Relaxed structures from a DFT study of an O vacancy near the interface of SiO2 on the polar faces of GaN

They can include metastable forms and reference structures, such as a clean host or a free molecule. Learned potentials proposed many of the starting structures, and made any amorphous part.

A reaction's end (Ga79H7N75O72Si33, charge +1), relaxed in r2SCAN:
266
Lattice="11.4786 0 0 -0.4415 11.4701 0 0.483 -0.349 25.1699" pbc="T T T"
N 2.296 8.883 0.432
N 8.461 7.238 0.517
N 4.598 11.149 0.593
N 9.383 4.216 0.7
N 6.253 4.918 0.739
N 3.225 5.769 0.713
N 0.117 6.511 0.721
N 5.417 8.052 0.68
N 1.887 0.491 0.85
N 1.013 3.503 0.85
N 10.711 9.598 0.826
N 7.726 10.39 0.835
N 10.318 1.221 0.904
N 7.202 1.96 0.891
N 4.116 2.76 0.965
Ga 4.075 9.385 1.205
Ga 3.723 0.918 1.337
Ga 8.018 5.466 1.267
Ga 1.881 7.095 1.259
Ga 10.256 7.771 1.254
Ga 7.202 8.587 1.324
Ga 1.028 10.123 1.324
Ga 6.763 0.148 1.376
Ga 8.982 2.464 1.434
Ga 2.766 4.033 1.432
Ga 11.123 4.771 1.364
Ga 5.003 6.241 1.362
Ga 0.566 1.739 1.501
Ga 5.888 3.223 1.519
Ga 9.457 10.924 1.493
N 1.904 7.085 3.243
N 10.258 7.814 3.246
N 4.099 9.354 3.21
N 6.764 0.157 3.341
N 3.686 0.927 3.324
N 11.152 4.76 3.325
N 8.069 5.532 3.259
N 4.997 6.294 3.306
N 7.2 8.574 3.279
N 1.026 10.108 3.284
N 0.589 1.716 3.423
N 8.963 2.472 3.389
N 5.882 3.228 3.435
N 2.773 4.016 3.368
N 9.426 10.883 3.418
Ga 3.225 5.813 3.933
Ga 0.127 6.562 3.896
Ga 8.516 7.297 3.936
Ga 5.423 8.088 3.911
Ga 2.357 8.853 3.919
Ga 10.746 9.578 3.947
Ga 4.555 11.116 3.945
Ga 1.92 0.416 3.957
Ga 10.296 1.205 4.025
Ga 7.204 1.936 4.005
Ga 4.096 2.718 3.984
Ga 1.007 3.512 3.995
Ga 9.381 4.273 3.963
Ga 6.326 5.036 3.974
Ga 7.646 10.352 3.97
N 1.907 0.422 5.918
N 7.198 1.95 5.947
N 4.1 2.734 5.937
N 1.01 3.501 5.935
N 9.383 4.273 5.921
N 6.322 5.041 5.927
N 3.245 5.81 5.882
N 0.139 6.565 5.874
N 8.522 7.311 5.907
N 5.444 8.088 5.888
N 2.365 8.866 5.885
N 10.757 9.596 5.906
N 7.657 10.357 5.931
N 4.565 11.126 5.914
N 10.301 1.196 5.979
Ga 3.672 0.934 6.524
Ga 5.882 3.251 6.541
Ga 2.776 4.039 6.522
Ga 11.156 4.779 6.518
Ga 1.919 7.077 6.493
Ga 10.285 7.83 6.539
Ga 6.777 0.162 6.558
Ga 0.603 1.709 6.563
Ga 8.961 2.481 6.551
Ga 8.072 5.544 6.59
Ga 5.001 6.312 6.556
Ga 7.204 8.582 6.567
Ga 4.129 9.346 6.553
Ga 1.03 10.116 6.554
Ga 9.43 10.857 6.561
N 1.943 7.086 8.428
N 6.795 0.168 8.517
N 3.672 0.948 8.477
N 0.62 1.713 8.545
N 8.955 2.471 8.495
N 5.879 3.26 8.495
N 2.76 4.065 8.464
N 11.149 4.772 8.467
N 5.013 6.312 8.528
N 10.284 7.842 8.504
N 7.218 8.588 8.542
N 4.148 9.348 8.53
N 1.037 10.128 8.537
N 9.457 10.847 8.527
N 8.063 5.539 8.566
Ga 4.079 2.773 9.029
Ga 0.179 6.569 9.01
Ga 10.287 1.193 9.07
Ga 7.187 1.971 9.133
Ga 1.015 3.543 9.106
Ga 9.396 4.243 9.14
Ga 2.358 8.837 9.122
Ga 4.57 11.168 9.086
Ga 1.948 0.425 9.165
Ga 6.29 5.02 9.216
Ga 3.238 5.824 9.156
Ga 8.534 7.32 9.198
Ga 5.477 8.066 9.197
Ga 10.78 9.583 9.22
Ga 7.689 10.369 9.183
N 4.014 2.818 10.916
N 0.251 6.567 10.89
N 10.305 1.192 10.999
N 4.548 11.204 11.046
N 7.151 1.972 11.091
N 0.964 3.547 11.119
N 9.386 4.207 11.091
N 3.247 5.835 11.092
N 2.396 8.858 11.071
N 7.749 10.392 11.135
N 6.241 4.993 11.236
N 8.537 7.305 11.19
N 5.492 8.09 11.238
N 1.968 0.463 11.256
N 10.854 9.52 11.27
Ga 0.563 1.727 11.439
Ga 4.149 9.41 11.475
Ga 11.125 4.885 11.601
Ga 6.799 0.178 11.711
Ga 3.784 1.095 11.692
Ga 8.945 2.417 11.727
Ga 5.75 3.155 11.684
Ga 10.375 7.646 11.666
Ga 2.763 4.067 11.754
Ga 8.045 5.475 11.755
Ga 1.923 7.072 11.775
Ga 9.54 10.884 11.764
Ga 4.943 6.302 11.918
Ga 7.278 8.644 11.897
Ga 1.162 10.103 11.913
O 10.67 6 13.096
O 4.854 2.044 13.165
H 2.713 4.003 13.278
H 1.767 7.141 13.309
O 10.578 -0.14 13.443
O 8.791 1.841 13.442
O 5.941 11.13 13.384
O 8.17 5.322 13.545
O 2.036 10.078 13.594
O 7.329 8.909 13.716
O 4.776 6.3 13.778
Si 9.6 5.524 14.24
Si 9.578 0.763 14.357
Si 6.825 10.277 14.427
Si 4.872 2.375 14.77
O 6.058 3.482 14.934
O 10.051 4.141 14.93
O 8.047 11.191 15.008
Si 3.997 6.518 15.149
O 3.59 8.245 15.062
Si 2.554 9.771 15.077
H 4.487 8.65 15.243
O 3.456 2.98 15.254
O 2.71 5.547 15.323
O 9.625 6.733 15.318
O 10.472 1.578 15.456
O 5.121 1.032 15.637
O 0.91 3.452 15.626
O 5.678 9.98 15.601
Si 10.82 3.103 15.898
Si 2.397 4.024 15.891
Si 4.399 10.952 16.007
O 7.391 5.666 16.076
Si 6.79 4.145 16.225
O 1.42 9.453 16.165
O 4.838 6.597 16.549
Si 8.511 6.811 16.473
O 7.898 3.107 16.75
O 8.11 8.38 16.672
O 10.416 9.776 16.837
O 5.636 4.276 17.366
O 10.351 3.263 17.459
O 2.583 4.09 17.466
Si 0.429 9.529 17.458
Si 8.941 9.526 17.491
O 4.114 10.754 17.573
O 7.997 10.823 17.701
Si 5.297 5.768 17.915
O 9.127 6.365 17.899
Si 8.845 3.068 18.079
O 0.526 8.13 18.277
O 0.887 10.759 18.43
O 6.618 6.286 18.731
O 8.632 1.678 18.853
Si 2.7 4.804 18.898
O 4.051 5.714 18.925
Si 7.974 0.211 19.013
O 9.325 9.071 19.002
Si 4.843 -0.209 19.094
O 6.382 0.253 19.145
O 8.381 4.238 19.111
O 1.428 5.761 19.147
Si 8.166 5.848 19.103
O 3.96 1.126 19.323
Si 0.989 7.256 19.576
O 2.806 3.589 19.925
Si 1.151 -0.212 19.987
O 4.024 10.005 20.059
O 2.294 7.966 20.211
O 1.596 1.319 20.265
Si 3.06 2.051 20.312
Si 9.396 10.006 20.337
O 8.087 10.946 20.351
O 10.642 11.03 20.366
O 8.631 6.511 20.489
O 11.246 7.09 20.642
Si 2.841 9.309 20.937
O 1.608 10.355 20.971
Si 9.789 7.298 21.313
O 9.492 8.883 21.472
O 3.886 2.192 21.689
O 5.338 0.064 22.316
O 3.214 8.908 22.463
Si 4.816 1.497 22.804
O 9.683 6.738 22.85
O 5.732 8.984 23.387
O 6.041 2.263 23.549
O 4.921 4.492 23.498
O 11.078 4.588 23.538
O 1.089 7.675 23.522
O 9.775 2.241 23.62
O 8.368 4.428 23.627
O 2.331 5.081 23.552
O 1.129 1.217 23.726
O 6.985 6.587 23.651
O 7.795 -0.227 23.787
O 4.289 6.934 23.799
Si 2.268 8.718 23.787
O 8.337 8.656 23.82
Ga 5.607 10.726 23.76
O 9.921 10.675 23.809
Ga 0.757 5.915 23.93
Si 8.539 7.071 23.949
O 1.646 10.229 23.855
O 3.709 1.047 23.968
Si 9.796 3.782 24.044
Ga 6.607 4.027 23.957
Ga 10.864 0.915 24.1
Si 3.782 5.41 24.084
Si 5.746 7.587 24.077
Si 8.455 10.193 24.232
Si 2.313 0.302 24.261
H 7.662 1.58 25.034
H 1.501 3.1 24.995
H 11.139 9.368 24.979
H 4.679 2.44 25.119

A reaction's end (Ga79H7N75O72Si33, charge +1), relaxed in r2SCAN:
266
Lattice="11.4786 0 0 -0.4415 11.4701 0 0.483 -0.349 25.1699" pbc="T T T"
N 2.311 8.87 0.441
N 8.475 7.23 0.503
N 4.611 11.14 0.594
N 9.396 4.207 0.699
N 6.265 4.908 0.744
N 3.238 5.758 0.717
N 0.132 6.502 0.724
N 5.428 8.041 0.68
N 10.723 9.59 0.827
N 7.737 10.383 0.832
N 1.902 0.483 0.852
N 10.331 1.212 0.906
N 7.214 1.95 0.894
N 1.024 3.492 0.853
N 4.127 2.748 0.967
Ga 4.089 9.375 1.216
Ga 3.736 0.907 1.35
Ga 8.031 5.46 1.268
Ga 1.894 7.082 1.272
Ga 10.268 7.761 1.256
Ga 7.215 8.577 1.323
Ga 1.039 10.114 1.331
Ga 6.774 0.139 1.384
Ga 8.993 2.456 1.439
Ga 2.778 4.021 1.44
Ga 11.135 4.761 1.37
Ga 5.015 6.231 1.37
Ga 0.578 1.728 1.508
Ga 5.899 3.212 1.526
Ga 9.467 10.914 1.496
N 1.913 7.072 3.25
N 10.265 7.802 3.246
N 4.108 9.343 3.216
N 6.771 0.144 3.345
N 3.696 0.914 3.331
N 11.161 4.748 3.327
N 8.077 5.521 3.258
N 5.006 6.283 3.311
N 7.208 8.563 3.277
N 1.036 10.095 3.288
N 0.598 1.702 3.426
N 8.97 2.46 3.391
N 5.89 3.216 3.439
N 2.783 4.003 3.372
N 9.433 10.871 3.419
Ga 3.235 5.799 3.943
Ga 0.134 6.55 3.903
Ga 8.523 7.286 3.94
Ga 5.433 8.076 3.92
Ga 2.367 8.841 3.928
Ga 1.929 0.403 3.967
Ga 10.303 1.193 4.032
Ga 7.21 1.923 4.013
Ga 4.104 2.705 3.996
Ga 1.016 3.499 4
Ga 9.388 4.262 3.968
Ga 6.334 5.023 3.981
Ga 10.754 9.566 3.952
Ga 7.654 10.339 3.977
Ga 4.563 11.103 3.957
N 1.914 0.407 5.923
N 4.104 2.718 5.947
N 1.016 3.487 5.935
N 9.385 4.26 5.922
N 6.325 5.026 5.932
N 3.251 5.794 5.889
N 0.143 6.55 5.877
N 8.524 7.299 5.908
N 5.449 8.075 5.895
N 2.371 8.852 5.89
N 10.762 9.583 5.908
N 7.659 10.344 5.936
N 4.57 11.111 5.923
N 10.304 1.182 5.982
N 7.199 1.934 5.952
Ga 3.678 0.917 6.541
Ga 2.78 4.024 6.535
Ga 11.161 4.761 6.521
Ga 1.925 7.063 6.5
Ga 10.288 7.816 6.542
Ga 6.78 0.147 6.574
Ga 0.609 1.695 6.567
Ga 8.961 2.467 6.555
Ga 5.886 3.237 6.555
Ga 8.075 5.531 6.596
Ga 5.005 6.298 6.568
Ga 7.208 8.57 6.579
Ga 4.133 9.332 6.568
Ga 1.034 10.101 6.564
Ga 9.433 10.841 6.568
N 1.946 7.07 8.432
N 6.794 0.151 8.533
N 3.676 0.928 8.493
N 0.624 1.696 8.539
N 8.948 2.456 8.494
N 5.88 3.243 8.508
N 2.759 4.046 8.475
N 11.151 4.749 8.466
N 5.014 6.298 8.537
N 10.282 7.826 8.502
N 4.149 9.333 8.545
N 1.038 10.111 8.542
N 9.456 10.829 8.531
N 8.06 5.525 8.568
N 7.219 8.577 8.553
Ga 4.078 2.756 9.044
Ga 0.177 6.549 9
Ga 10.289 1.182 9.059
Ga 1.014 3.519 9.12
Ga 9.394 4.228 9.138
Ga 2.357 8.82 9.135
Ga 4.572 11.149 9.116
Ga 1.945 0.41 9.179
Ga 7.186 1.952 9.151
Ga 6.287 5.006 9.23
Ga 3.239 5.807 9.17
Ga 8.534 7.304 9.205
Ga 5.48 8.05 9.214
Ga 10.781 9.565 9.225
Ga 7.692 10.356 9.204
N 4.011 2.796 10.931
N 0.239 6.542 10.871
N 10.294 1.183 10.974
N 7.146 1.948 11.114
N 0.958 3.517 11.134
N 9.379 4.193 11.084
N 3.244 5.816 11.102
N 2.389 8.836 11.084
N 4.55 11.177 11.086
N 6.233 4.977 11.247
N 8.534 7.286 11.195
N 5.497 8.075 11.248
N 7.753 10.381 11.163
N 1.961 0.445 11.251
N 10.852 9.5 11.274
Ga 0.545 1.694 11.479
Ga 4.141 9.377 11.495
Ga 11.122 4.864 11.59
Ga 3.772 1.073 11.708
Ga 8.946 2.406 11.718
Ga 5.745 3.139 11.696
Ga 10.375 7.621 11.666
Ga 6.795 0.155 11.758
Ga 2.758 4.049 11.769
Ga 8.039 5.457 11.757
Ga 1.905 7.044 11.775
Ga 9.558 10.882 11.755
Ga 7.282 8.624 11.915
Ga 1.159 10.091 11.932
Ga 4.934 6.292 11.957
O 10.66 5.991 13.076
O 4.848 2.006 13.179
H 2.722 3.975 13.293
H 1.663 7.081 13.289
O 10.731 -0.029 13.372
O 8.853 1.858 13.447
O 8.175 5.28 13.547
O 5.994 11.113 13.459
O 2.005 10.13 13.608
O 7.383 8.886 13.734
O 4.784 6.331 13.794
Si 9.604 5.517 14.229
Si 9.693 0.794 14.326
Si 6.941 10.263 14.465
Si 4.862 2.369 14.776
O 6.035 3.497 14.907
O 10.072 4.158 14.944
O 3.24 8.119 14.929
O 8.227 11.146 14.938
Si 2.647 9.621 14.992
Si 3.934 6.654 15.124
O 3.444 2.933 15.286
O 2.765 5.516 15.336
O 9.628 6.751 15.282
O 10.53 1.599 15.469
O 5.124 1.022 15.654
O 0.926 3.482 15.672
O 5.909 10.101 15.756
Si 4.501 10.892 15.806
Si 10.842 3.129 15.918
Si 2.429 4.033 15.91
O 7.35 5.766 16.023
Si 6.749 4.24 16.166
O 1.641 9.69 16.291
Si 8.506 6.87 16.422
O 4.784 6.753 16.542
O 8.193 8.463 16.622
O 7.869 3.223 16.713
O 10.536 9.819 16.778
O 5.588 4.39 17.294
Si 9.052 9.589 17.424
O 10.32 3.281 17.467
O 2.599 4.073 17.497
Si 0.515 9.572 17.457
H 3.015 10.481 17.489
O 3.957 10.757 17.523
O 8.163 10.926 17.617
Si 5.257 5.885 17.854
O 9.097 6.414 17.858
Si 8.794 3.149 18.049
O 0.587 8.139 18.218
O 0.961 10.758 18.506
O 6.588 6.375 18.684
O 8.509 1.761 18.818
O 6.396 0.112 18.914
Si 8.008 0.239 18.906
Si 2.72 4.836 18.897
O 4.038 5.785 18.904
O 9.421 9.153 18.948
Si 4.856 -0.191 19.128
O 8.34 4.309 19.094
Si 8.124 5.92 19.061
O 1.429 5.772 19.164
O 4.029 1.165 19.333
Si 0.982 7.274 19.549
Si 1.173 -0.173 20.045
O 2.867 3.637 19.951
O 3.991 10.014 20.03
O 2.262 8.01 20.211
O 1.653 1.355 20.269
Si 3.105 2.101 20.328
Si 9.411 10.062 20.301
O 8.089 10.991 20.264
O 8.593 6.588 20.444
O 10.655 11.096 20.391
O 11.213 7.146 20.586
Si 2.823 9.322 20.967
O 1.625 10.405 21.045
Si 9.761 7.345 21.276
O 9.464 8.934 21.433
O 3.936 2.206 21.696
O 5.369 0.063 22.301
O 3.236 8.904 22.47
Si 4.846 1.49 22.815
O 9.671 6.759 22.803
O 5.735 8.975 23.386
O 4.936 4.481 23.502
O 11.077 4.606 23.532
O 1.119 7.659 23.515
O 9.804 2.242 23.61
O 6.064 2.252 23.565
O 8.381 4.425 23.625
O 2.345 5.059 23.556
O 6.992 6.582 23.646
O 1.147 1.198 23.719
O 7.808 -0.235 23.777
O 4.295 6.923 23.8
Si 2.292 8.702 23.805
O 8.344 8.653 23.813
Ga 5.621 10.717 23.764
O 9.934 10.671 23.807
Ga 0.778 5.905 23.939
Si 8.547 7.067 23.933
O 1.666 10.211 23.866
O 3.729 1.024 23.957
Si 9.809 3.781 24.043
Ga 6.622 4.024 23.968
Ga 10.88 0.91 24.107
Si 3.795 5.396 24.091
Si 5.753 7.578 24.08
Si 8.468 10.188 24.231
Si 2.329 0.287 24.266
H 7.671 1.571 25.038
H 1.516 3.09 24.999
H 11.152 9.361 24.98
H 4.69 2.428 25.123

A reaction's end (Ga79H7N75O72Si33, charge +1), relaxed in r2SCAN:
266
Lattice="11.4786 0 0 -0.4415 11.4701 0 0.483 -0.349 25.1699" pbc="T T T"
N 2.324 8.87 0.438
N 8.484 7.227 0.506
N 4.618 11.142 0.601
N 9.406 4.207 0.7
N 6.274 4.908 0.743
N 3.246 5.758 0.72
N 0.141 6.504 0.725
N 5.436 8.039 0.685
N 1.914 0.489 0.847
N 10.734 9.591 0.825
N 7.746 10.381 0.838
N 10.339 1.212 0.903
N 7.223 1.95 0.894
N 1.033 3.494 0.851
N 4.136 2.749 0.968
Ga 4.098 9.375 1.216
Ga 8.04 5.458 1.268
Ga 1.904 7.085 1.27
Ga 10.277 7.763 1.256
Ga 7.224 8.575 1.325
Ga 1.052 10.117 1.322
Ga 6.784 0.14 1.386
Ga 3.745 0.91 1.354
Ga 9.002 2.456 1.437
Ga 2.787 4.021 1.439
Ga 11.144 4.763 1.369
Ga 5.023 6.229 1.371
Ga 0.586 1.73 1.502
Ga 5.908 3.213 1.524
Ga 9.478 10.915 1.496
N 1.922 7.075 3.25
N 10.275 7.805 3.246
N 4.117 9.345 3.217
N 6.78 0.147 3.347
N 3.704 0.917 3.333
N 11.17 4.751 3.327
N 8.086 5.523 3.259
N 5.014 6.284 3.312
N 7.217 8.564 3.279
N 1.045 10.099 3.283
N 0.606 1.705 3.423
N 8.979 2.463 3.39
N 5.898 3.218 3.438
N 2.791 4.006 3.373
N 9.443 10.874 3.419
Ga 3.242 5.802 3.942
Ga 0.144 6.553 3.903
Ga 8.532 7.288 3.939
Ga 5.441 8.078 3.919
Ga 2.375 8.844 3.926
Ga 10.765 9.569 3.949
Ga 1.936 0.406 3.965
Ga 10.313 1.196 4.03
Ga 7.22 1.927 4.012
Ga 4.113 2.708 3.996
Ga 1.024 3.502 3.999
Ga 9.398 4.264 3.967
Ga 6.343 5.025 3.98
Ga 7.664 10.341 3.974
Ga 4.572 11.105 3.957
N 1.921 0.411 5.923
N 4.113 2.724 5.947
N 1.024 3.491 5.936
N 9.395 4.264 5.923
N 6.335 5.03 5.931
N 3.258 5.799 5.889
N 0.153 6.554 5.878
N 8.534 7.301 5.907
N 5.457 8.079 5.895
N 2.379 8.856 5.891
N 10.772 9.586 5.907
N 7.67 10.348 5.934
N 4.578 11.115 5.924
N 10.314 1.186 5.981
N 7.209 1.94 5.951
Ga 3.685 0.923 6.537
Ga 2.787 4.029 6.533
Ga 11.17 4.766 6.521
Ga 1.933 7.069 6.502
Ga 10.297 7.82 6.541
Ga 6.79 0.152 6.568
Ga 0.618 1.699 6.567
Ga 8.971 2.472 6.554
Ga 5.895 3.242 6.552
Ga 8.083 5.534 6.596
Ga 5.014 6.301 6.565
Ga 7.218 8.573 6.574
Ga 4.141 9.336 6.567
Ga 1.044 10.105 6.565
Ga 9.443 10.845 6.564
N 1.954 7.078 8.437
N 6.804 0.157 8.527
N 3.682 0.935 8.49
N 0.633 1.702 8.543
N 8.959 2.462 8.494
N 5.889 3.25 8.506
N 2.766 4.054 8.473
N 11.159 4.755 8.468
N 5.022 6.301 8.534
N 10.292 7.831 8.501
N 7.23 8.581 8.546
N 4.156 9.338 8.547
N 1.047 10.117 8.546
N 9.467 10.836 8.528
N 8.068 5.529 8.569
Ga 4.087 2.763 9.038
Ga 0.185 6.555 9.004
Ga 10.298 1.187 9.061
Ga 7.195 1.959 9.146
Ga 1.023 3.526 9.121
Ga 9.402 4.234 9.14
Ga 2.365 8.827 9.143
Ga 4.582 11.159 9.103
Ga 1.954 0.415 9.181
Ga 6.293 5.012 9.233
Ga 3.247 5.814 9.169
Ga 8.543 7.308 9.203
Ga 5.492 8.053 9.205
Ga 10.788 9.57 9.223
Ga 7.701 10.361 9.194
N 4.019 2.806 10.923
N 0.247 6.55 10.876
N 10.305 1.19 10.977
N 7.154 1.958 11.107
N 0.967 3.526 11.137
N 9.386 4.2 11.087
N 3.251 5.826 11.1
N 2.401 8.851 11.103
N 7.763 10.385 11.149
N 4.559 11.19 11.069
N 8.542 7.29 11.191
N 5.511 8.079 11.235
N 1.971 0.449 11.265
N 6.235 4.988 11.257
N 10.856 9.505 11.271
Ga 0.556 1.703 11.478
Ga 4.167 9.387 11.466
Ga 11.129 4.872 11.597
Ga 6.807 0.163 11.742
Ga 3.785 1.085 11.7
Ga 8.953 2.411 11.718
Ga 5.751 3.145 11.696
Ga 10.379 7.627 11.667
Ga 2.77 4.056 11.766
Ga 8.044 5.464 11.76
Ga 1.914 7.049 11.781
Ga 9.56 10.886 11.752
Ga 7.293 8.631 11.906
Ga 1.152 10.094 11.94
Ga 4.934 6.309 11.96
O 10.661 5.998 13.084
O 4.851 2.007 13.168
H 2.749 3.982 13.29
H 1.675 7.076 13.294
O 10.713 -0.042 13.378
O 8.841 1.853 13.442
O 5.994 11.093 13.425
O 8.175 5.289 13.55
O 7.397 8.881 13.724
O 1.87 10.091 13.683
O 4.728 6.432 13.795
Si 9.605 5.518 14.236
Si 9.672 0.784 14.325
Si 6.923 10.254 14.45
Si 4.863 2.35 14.772
O 6.013 3.506 14.899
O 10.075 4.152 14.939
O 8.203 11.143 14.94
Si 2.688 9.643 14.975
O 3.101 8.093 15.053
Si 3.887 6.651 15.15
O 3.435 2.895 15.285
O 2.756 5.476 15.328
O 9.625 6.741 15.301
O 10.508 1.586 15.471
O 5.155 1.004 15.625
O 0.917 3.448 15.674
O 5.893 10.065 15.726
Si 10.828 3.114 15.918
Si 2.422 3.995 15.912
Si 4.508 10.888 15.905
O 7.339 5.759 16.03
Si 6.732 4.233 16.166
Si 8.498 6.856 16.438
O 1.712 9.861 16.482
O 4.755 6.734 16.554
O 7.852 3.21 16.702
O 8.186 8.447 16.651
O 10.519 9.804 16.721
H 2.452 10.255 17.069
O 5.573 4.376 17.295
Si 9.029 9.607 17.415
O 10.3 3.27 17.464
O 2.587 4.054 17.497
O 3.932 10.743 17.465
Si 0.4 9.601 17.574
O 8.096 10.906 17.612
Si 5.234 5.865 17.864
O 9.082 6.4 17.875
Si 8.772 3.125 18.042
O 0.574 8.135 18.214
O 0.761 10.792 18.605
O 6.567 6.355 18.691
O 8.492 1.735 18.804
O 6.33 0.147 18.933
Si 7.933 0.228 18.902
Si 2.694 4.813 18.901
O 4.018 5.755 18.916
O 9.513 9.25 18.934
Si 4.767 -0.211 18.996
O 8.314 4.283 19.089
Si 8.1 5.891 19.066
O 1.405 5.762 19.151
O 3.934 1.148 19.262
Si 0.968 7.26 19.555
O 2.813 3.616 19.956
O 3.93 10.038 19.995
Si 1.098 -0.158 20.167
O 2.248 7.995 20.205
Si 3.095 2.077 20.317
Si 9.376 10.091 20.333
O 8.028 10.969 20.25
O 1.63 1.347 20.378
O 8.573 6.556 20.45
O 11.187 7.152 20.576
O 10.587 11.142 20.57
Si 2.809 9.321 20.948
O 1.569 10.354 21.076
Si 9.734 7.333 21.271
O 9.393 8.912 21.412
O 3.995 2.198 21.643
O 5.362 0.045 22.324
O 3.243 8.89 22.446
Si 4.863 1.491 22.799
O 9.669 6.756 22.801
O 5.74 8.974 23.398
O 6.085 2.251 23.55
O 4.94 4.474 23.509
O 11.085 4.612 23.534
O 1.127 7.666 23.517
O 9.81 2.244 23.612
O 8.391 4.43 23.63
O 2.351 5.061 23.558
O 6.995 6.577 23.649
O 1.146 1.19 23.715
O 7.817 -0.238 23.784
O 4.301 6.921 23.802
O 8.349 8.648 23.824
Si 2.311 8.703 23.791
Ga 5.628 10.715 23.776
O 9.94 10.662 23.81
O 3.723 1.071 23.941
Ga 0.786 5.911 23.939
Si 8.551 7.061 23.938
O 1.706 10.219 23.864
Si 9.819 3.783 24.045
Ga 6.631 4.02 23.964
Ga 10.881 0.905 24.101
Si 3.801 5.394 24.093
Si 5.758 7.575 24.085
Si 8.474 10.182 24.238
Si 2.345 0.299 24.259
H 7.679 1.57 25.038
H 1.525 3.095 24.997
H 11.16 9.361 24.978
H 4.692 2.424 25.122
